Simulation summary

At the GAM level, Pt₂Co(110) surface [I4/mmm] (t_film = 9.6 Å) shows a net magnetic moment of 1.0 μB/atom.
At the MS-PBEl level, NiCo₄(100) surface [C2/m] (t_film = 10.6 Å) shows a net magnetic moment of 1.6 μB/atom.
According to HSE06, Eu₂O₂S(101̄1) surface [P3̄m1] (t_film = 5.9 Å) has a net magnetic moment of 2.4 μB/atom.
According to HISS, a (001)-oriented film of Ni₂PtCo₃ (~10 Å thick, outermost Co replaced by Ru) (remark: doubtful: the run may have ended in a false, metastable or unconverged electronic or spin state) has a net magnetic moment of 1.4 μB/atom.
At the HSE06 level, FeTlBr₃(001) surface [Pnma] (t_film = 7.5 Å) shows a net magnetic moment of 0.8 μB/atom.
According to HSEsol, Ni₂PdPtFe₆(110) surface [P4mm] (t_film = 3.7 Å) has a net magnetic moment of 2.2 μB/atom.
According to PBEsol, Ni₂Fe₇(0001) surface [P3̄m1] (t_film = 21.9 Å) has a net magnetic moment of 2.2 μB/atom.
According to HSE06, FeTa(110) surface [Pm3̄m] (t_film = 10.7 Å) has a net magnetic moment of 0.5 μB/atom.
According to SCAN+rVV10, the (100) surface of Mo2CoNi [I4/mmm] (3.7 Å film) has a net magnetic moment of 0.5 μB/atom.
According to PBEsol, IrSr₂BaO₆ [C2/m] has a net magnetic moment of 0.3 μB/atom.
According to PBEsol, Al₂Co₃B₂(100) surface [Cmmm] (t_film = 7.3 Å) has a net magnetic moment of 0.1 μB/atom.
At the r2SCAN+SOC level, MnLi₂Br₂Cl₂ [Pmm2] shows a net magnetic moment of 0.7 μB/atom.
According to vdW-DF-C09, CuZn2P2O8 [P-1] has a net magnetic moment of 0.1 μB/atom.
According to optB86b-vdW, VHf₂S₄Se₂ [C2/m] has a net magnetic moment of 0.1 μB/atom.
At the PBEsol level, PtCo₅MoNb [P1] shows a net magnetic moment of 0.2 μB/atom.
According to PBEsol, Co₄RhIr₃(112̄0) surface [R3m] (t_film = 5.3 Å) has a net magnetic moment of 0.9 μB/atom.
According to HSE06, a (0001)-oriented film of Co₂Se₃ (~10 Å thick, outermost Co replaced by Mn) has a net magnetic moment of 0.4 μB/atom.
At the HSE06 level, InPd₂Gd₂(100) surface [P4/mbm] (t_film = 3.8 Å) shows a net magnetic moment of 2.9 μB/atom.
As measured, SnCo2Ti (L2_1, Fm-3m) has a saturation moment per atom of 0.482 μB. At the PBEsol level, SnCo₂Ti [P4/mmm] shows a net magnetic moment of 0.4 μB/atom.
According to PBEsol, Ta2NbCo2Mo4 [C2/m] has a net magnetic moment of 0.2 μB/atom.
According to TM, FeMnSe₂F₂ [Pm] has a net magnetic moment of 1.2 μB/atom.
According to PBEsol, NbRuO₄(110) surface [I4₁md] (t_film = 7.2 Å) has a net magnetic moment of 0.1 μB/atom.
At the PBEsol+SOC level, V₃Se₂S₂ [Cm] shows a net magnetic moment of 0.3 μB/atom.
At the r²SCAN level, MnCo3Al4 [P4/mmm] (remark: doubtful) shows a net magnetic moment of 0.2 μB/atom.
At the EV93 level, ZnGdPO [R3̄m] shows a net magnetic moment of 1.8 μB/atom.
At the PBEsol level, CoZrHfSi₂ [I4̄m2] shows a net magnetic moment of 0.2 μB/atom.
At the PBEsol level, TmNiSb [F-43m] shows a net magnetic moment of 0.6 μB/atom.
According to HSE06, the (100) surface of UIr2Si2 [P4/nmm] (8.1 Å film) (remark: not the ground state) has a net magnetic moment of 0.5 μB/atom.
According to PBEsol, CoMo₄Ta₅(110) surface [P4/mmm] (t_film = 6.8 Å) has a net magnetic moment of 0.0 μB/atom.
According to r²SCAN, GaMn₄C₂As(112̄0) surface [P6̄m2] (t_film = 7.3 Å) has a net magnetic moment of 1.2 μB/atom.
According to PBEsol, Bi₂SmLi₃(101̄0) surface [P3̄m1] (t_film = 8.1 Å) has a net magnetic moment of 0.9 μB/atom.
At the PBEsol level, the (110) surface of Ti4RuFe3 [P4/mmm] (6.3 Å film) shows a net magnetic moment of 0.2 μB/atom.